Simulation summary

Hf2Ni3Si4 [Cmce], +3% biaxial strain in the (001) plane, other dimensions held
functional: GGA-PBE
nearest-neighbor distance averaged over all atoms: 2.461 angstrom
shortest Si–neighbor distance in the first coordination shell: 2.342 angstrom
longest Si–X distance (X = first-shell neighbor): 2.875 angstrom

Rb2MnSe2 [Ibam], strained +1.8% in shear between [010] and [100]
functional: GGA-PBE
nearest-neighbor distance averaged over all atoms: 2.948 angstrom
shortest Rb–neighbor distance in the first coordination shell: 3.501 angstrom
longest Rb–X distance (X = first-shell neighbor): 4.154 angstrom

CoCu2 [I4/mmm], strained +3.6% in shear between [001] and [100]
functional: GGA-PBEsol
nearest-neighbor distance averaged over all atoms: 2.452 angstrom
shortest Co–neighbor distance in the first coordination shell: 2.452 angstrom
longest Co–X distance (X = first-shell neighbor): 2.544 angstrom

Sc2SbAsSe3Te3, 2D form
functional: GGA-PBEsol
nearest-neighbor distance averaged over all atoms: 2.707 angstrom
thickness d from the bottommost to the topmost atom: 6.889 angstrom
cell length a: 3.988 angstrom
b: 6.915 angstrom
average Sc-site bond length (6 nearest neighbors): 2.852 angstrom

PbSb2Te4, sheet
functional: r²SCAN
nearest-neighbor distance averaged over all atoms: 3.094 angstrom
thickness d from the bottommost to the topmost atom: 11.21 angstrom
cell length a: 4.374 angstrom
average Sb-site bond length (6 nearest neighbors): 3.104 angstrom

Cs2LiBiBr6 [Fm-3m], uniaxial ε_[111] = +1%, ε_⊥ = 0
functional: GGA-PBEsol
nearest-neighbor distance averaged over all atoms: 2.961 angstrom
shortest Cs–neighbor distance in the first coordination shell: 3.909 angstrom
longest Cs–X distance (X = first-shell neighbor): 3.938 angstrom

Ge3N4 [I-43d], (110) in-plane biaxial strain of -2.25%, no out-of-plane cell relaxation
functional: GGA-PBE
nearest-neighbor distance averaged over all atoms: 1.838 angstrom
shortest Ge–neighbor distance in the first coordination shell: 1.837 angstrom
longest Ge–X distance (X = first-shell neighbor): 1.849 angstrom

In2ClBr [Amm2], constrained to the Li2ClBr lattice
functional: GGA-PBEsol
nearest-neighbor distance averaged over all atoms: 2.747 angstrom
mean radius of the first coordination shell around the indium site: 2.763 angstrom

BeCd2ZnSe4 [Pm], (100) in-plane biaxial strain of +1.5%, no out-of-plane cell relaxation
functional: GGA-PBE
nearest-neighbor distance averaged over all atoms: 2.436 angstrom
shortest Cd–neighbor distance in the first coordination shell: 2.626 angstrom
longest Cd–X distance (X = first-shell neighbor): 2.671 angstrom

BaSrIrO4 [I4mm], +2.4% biaxial strain in the (001) plane, other dimensions held
functional: GGA-PBEsol
nearest-neighbor distance averaged over all atoms: 2.173 angstrom
shortest Ba–neighbor distance in the first coordination shell: 2.522 angstrom
longest Ba–X distance (X = first-shell neighbor): 2.854 angstrom

Te2V2O9 [Fdd2], (001) in-plane biaxial strain of +3%, no out-of-plane cell relaxation
functional: GGA-PBEsol
nearest-neighbor distance averaged over all atoms: 1.784 angstrom
shortest Te–neighbor distance in the first coordination shell: 1.888 angstrom
longest Te–X distance (X = first-shell neighbor): 1.946 angstrom

Ge2Sb4SeTe7 [Cm], -2.4% uniaxial strain along [010], other dimensions held
functional: r²SCAN+rVV10
nearest-neighbor distance averaged over all atoms: 2.924 angstrom
shortest Te–neighbor distance in the first coordination shell: 2.781 angstrom
longest Te–X distance (X = first-shell neighbor): 3.287 angstrom

InS [I4/mcm], uniaxial ε_[001] = +1.5%, ε_⊥ = 0
functional: GGA-PBE
nearest-neighbor distance averaged over all atoms: 2.737 angstrom
shortest S–neighbor distance in the first coordination shell: 2.520 angstrom
longest S–X distance (X = first-shell neighbor): 2.520 angstrom

CuCoTiO4 [Imma], (001) in-plane biaxial strain of -1.5%, no out-of-plane cell relaxation
functional: GGA-PBEsol
nearest-neighbor distance averaged over all atoms: 1.923 angstrom
shortest Ti–neighbor distance in the first coordination shell: 1.961 angstrom
longest Ti–X distance (X = first-shell neighbor): 1.962 angstrom

WO2Cl [P4/mmm], (001) in-plane biaxial strain of +1.6%, no out-of-plane cell relaxation
functional: LDA
nearest-neighbor distance averaged over all atoms: 2.023 angstrom

GaSbTe3, sheet
functional: GGA-PBEsol
nearest-neighbor distance averaged over all atoms: 2.846 angstrom
thickness d from the bottommost to the topmost atom: 7.215 angstrom
cell length a: 4.009 angstrom
b: 7.138 angstrom
average Ga-site bond length (6 nearest neighbors): 2.876 angstrom

Cu2AlSb [Pmn2_1], uniaxial ε_[001] = +3%, ε_⊥ = 0
functional: GGA-PBE
nearest-neighbor distance averaged over all atoms: 2.584 angstrom
shortest Al–neighbor distance in the first coordination shell: 2.527 angstrom
longest Al–X distance (X = first-shell neighbor): 2.685 angstrom

Pb2ZrTiO6 [I4mm], (001) in-plane biaxial strain of -2.4%, no out-of-plane cell relaxation
functional: r²SCAN
nearest-neighbor distance averaged over all atoms: 2.035 angstrom

chalcopyrite AgAlTe2, (001) in-plane biaxial strain of +2.25%, no out-of-plane cell relaxation
functional: GGA-PBE
nearest-neighbor distance averaged over all atoms: 2.736 angstrom
shortest Te–neighbor distance in the first coordination shell: 2.693 angstrom
longest Te–X distance (X = first-shell neighbor): 2.866 angstrom

RuCuAl4 [P4/mmm], (110) in-plane biaxial strain of +1.5%, no out-of-plane cell relaxation
functional: GGA-PBEsol
nearest-neighbor distance averaged over all atoms: 2.540 angstrom
shortest Ru–neighbor distance in the first coordination shell: 2.535 angstrom
longest Ru–X distance (X = first-shell neighbor): 2.736 angstrom

Mn3Ir [P6_3/mmc], (10-10) in-plane biaxial strain of +2.4%, no out-of-plane cell relaxation
functional: GGA-PBE
nearest-neighbor distance averaged over all atoms: 2.476 angstrom
shortest Mn–neighbor distance in the first coordination shell: 2.436 angstrom
longest Mn–X distance (X = first-shell neighbor): 2.833 angstrom

TiZnGa2 [P4/mmm], uniaxial ε_[001] = +1.5%, ε_⊥ = 0
functional: GGA-PBE
nearest-neighbor distance averaged over all atoms: 2.799 angstrom
shortest Ti–neighbor distance in the first coordination shell: 2.799 angstrom
longest Ti–X distance (X = first-shell neighbor): 2.808 angstrom

GaTe [R3m], constrained to the GaSe lattice
functional: r²SCAN+D3(BJ)
nearest-neighbor distance averaged over all atoms: 2.451 angstrom
average Te-site bond length (3 nearest neighbors): 2.557 angstrom

GeBiSb3Te7 [P3m1], +1.5% biaxial strain in the (0001) plane, other dimensions held
functional: rev-vdW-DF2
nearest-neighbor distance averaged over all atoms: 3.065 angstrom
shortest Sb–neighbor distance in the first coordination shell: 3.046 angstrom
longest Sb–X distance (X = first-shell neighbor): 3.221 angstrom